DFT results

- InAu4Si in No. 2, V_Au^0 (site 3 of 4), 36-atom host supercell: TASK electronic density of states near the Fermi level (within about 0.4 eV) 0.275 states/eV per atom